crystal	case	method	remark	¹⁷O quadrupole coupling constant (C_Q) [MHz]	asymmetry parameter η of the electric field gradient tensor
a-InGaZnO4 (low density, 5.53 g/cc)	O atom (bonded to 1 In, 1 Ga and 1 Zn; 1.69 Å from the defect) at interstitial H (charge +1; as a hydroxyl; nearest metals Zn at 2.4 Å, Ga at 2.5 Å, Ga at 2.5 Å, In at 2.6 Å and In at 3.0 Å)	r2SCAN meta-GGA	such values missed their lab check; a learned potential made the glass	5.84	0.72